Compound; Space group; Case; Functional; Remark; Result
MoWPt4; C2/m, #12; -; r2SCAN; -; density of states within about 0.2 eV of the Fermi level 0.545 states/eV per atom
NbO; P4/nmm, #129; -; OFR2; -; "density of states within about 0.2 eV of the Fermi level 0.716 states/eV per atom; mean Fermi velocity 3.377 10⁵ m/s"
Sc4PdAg3; P4/mmm, #123; -; PBEsol; -; "density of states within about 0.2 eV of the Fermi level 0.837 states/eV per atom; shear modulus (Hill average) 33.87 GPa; Young's modulus (Hill average) 91.22 GPa; elastic constant C11 130.1 GPa; elastic constant C12 83.68 GPa; elastic constant C13 85.25 GPa"
Zr3S5Te; P3m1; -; LDA; -; density of states within about 0.2 eV of the Fermi level 0.215 states/eV per atom
YZn2O6; P-31m, #162; on the lattice of YMn2O6; r2SCAN; doubtful: the cells may be in different spin or electronic states, so their differences needn't come from the stated change; density of states within about 0.2 eV of the Fermi level 1.186 states/eV per atom
Mg5Cd; Amm2; on the lattice of Mg5In; r2SCAN+SOC; -; density of states within about 0.2 eV of the Fermi level 0.327 states/eV per atom
NbMoCr3C2; Cm, #8; -; MGGAC; doubtful: the average over energy may be far from the value at the Fermi level itself, and can even change the other way; density of states within about 0.2 eV of the Fermi level 0.576 states/eV per atom
Fe2Co2Sn; R-3m, #166; -; r2SCAN; -; "density of states within about 0.2 eV of the Fermi level 0.518 states/eV per atom; spin polarisation near the Fermi level -42.95 %; shear modulus (Hill average) 74.92 GPa; Young's modulus (Hill average) 193.6 GPa; elastic constant C11 284.8 GPa; elastic constant C12 96.67 GPa"
Mo7Ni; P2/m; -; r2SCAN; -; density of states within about 0.2 eV of the Fermi level 0.797 states/eV per atom
Rh4Co2In2BC; I4/mmm, #139; -; HSE06; -; "density of states within about 0.2 eV of the Fermi level 0.279 states/eV per atom; spin polarisation near the Fermi level -45.06 %; largest spin moment on one atom 1.835 μB"
Sr2Ni2As2N; C2/m, #12; +2% uniaxial strain along [001]; r2SCAN+rVV10; -; density of states within about 0.2 eV of the Fermi level 0.589 states/eV per atom
Nb2TiGeC4; P3m1, #156; -; r2SCAN; -; "density of states within about 0.2 eV of the Fermi level 0.430 states/eV per atom; shear modulus (Hill average) 60.75 GPa; Young's modulus (Hill average) 164.2 GPa; elastic constant C11 283.1 GPa; elastic constant C12 127.2 GPa; elastic constant C13 157.8 GPa"